Compound, Space group, Case, Functional, Remark, Result
beta-gallium sesquioxide, "C2/m, No. 12", "interstitial B atom (Bᵢ), at the global minimum of its migration energy profile", r2SCAN, a rival form or path lies close; not checked against measurements, "relaxation volume (charge +3, Fermi level at the valence band top) 8.4 Å³; relaxation volume (charge +3, Fermi level at the conduction band bottom) 30.0 Å³"
elemental silicon-I, -, "Cu at a substitutional site (CuSi), lowest formation energy configuration for each q", DD-r²SCAN, -, "relaxation volume (charge -2, Fermi level at the valence band top) -3.9 Å³; relaxation volume (charge -2, Fermi level at the conduction band bottom) 1.6 Å³; slope of the formation energy with tensile biaxial strain in the (001) plane (charge -2, Fermi level at the valence band top, minimum over orientations) -47 meV/%; slope of the formation energy with tensile biaxial strain in the (001) plane (charge -2, Fermi level at the valence band top, maximum over orientations) 68 meV/%; slope of the formation energy with tensile strain under uniaxial stress along [110] (charge -2, Fermi level at the valence band top, minimum over orientations) -22 meV/%; slope of the formation energy with tensile strain under uniaxial stress along [110] (charge -2, Fermi level at the valence band top, maximum over orientations) 32 meV/%"
3C-SiC, F-43m, "C on Si's site next to interstitial H, in its lowest form at each charge", DD-r²SCAN, not checked against measurements, "relaxation volume (charge 0) -3.0 Å³; slope of the formation energy with tensile biaxial strain in the (001) plane (charge 0) 58 meV/%; slope of the formation energy with tensile strain under uniaxial stress along [110] (charge 0, minimum over orientations) -55 meV/%; slope of the formation energy with tensile strain under uniaxial stress along [110] (charge 0, maximum over orientations) 116 meV/%"
Nb, Im-3m, In on Nb's site, r2SCAN, the same calculation in PBEsol missed its lab check, relaxation volume 3.1 Å³; slope of the formation energy with tensile biaxial strain in the (110) plane -16 meV/%; slope of the formation energy with tensile strain under uniaxial stress along [100] -10 meV/%
alpha-aluminum(III) oxide, "R3̄c, No. 167", "W-on-Al substitution (WAl), lowest formation energy configuration for each q", HSE06, not checked against measurements, "relaxation volume (charge +2, Fermi level at the valence band top) 9.4 Å³; relaxation volume (charge +2, Fermi level at the conduction band bottom) 25.8 Å³"
monoclinic hafnium(IV) oxide, "P2₁/c, No. 14", "Fe-on-Hf substitution (FeHf), lowest formation energy configuration for each q", r2SCAN, not checked against measurements, "relaxation volume (charge -2, Fermi level at the valence band top) 3.8 Å³; relaxation volume (charge -2, Fermi level at the conduction band bottom) 2.1 Å³"
wurtzite GaN, P63mc, "interstitial N next to interstitial N, in its lowest form at each charge", HSE06, not checked against measurements, "relaxation volume (charge +1, Fermi level at the valence band top) 19.6 Å³; relaxation volume (charge +1, Fermi level at the conduction band bottom) 25.7 Å³; slope of the formation energy with tensile biaxial strain in the (001) plane (charge +1, Fermi level at the valence band top) -586 meV/%; slope of the formation energy with tensile strain under uniaxial stress along [100] (charge +1, Fermi level at the valence band top, minimum over orientations) -282 meV/%; slope of the formation energy with tensile strain under uniaxial stress along [100] (charge +1, Fermi level at the valence band top, maximum over orientations) -39 meV/%"
quartz (silicon(IV) oxide), "P3₂21, No. 154", "interstitial Pt atom (Ptᵢ), lowest formation energy configuration for each q", DD-r²SCAN, not checked against measurements, "relaxation volume (charge +2, Fermi level at the valence band top) 12.3 Å³; relaxation volume (charge +2, Fermi level at the conduction band bottom) 53.6 Å³; slope of the formation energy with tensile biaxial strain in the (001) plane (charge +2, Fermi level at the valence band top) -70 meV/%; slope of the formation energy with tensile strain under uniaxial stress along [100] (charge +2, Fermi level at the valence band top, minimum over orientations) -73 meV/%; slope of the formation energy with tensile strain under uniaxial stress along [100] (charge +2, Fermi level at the valence band top, maximum over orientations) -7 meV/%"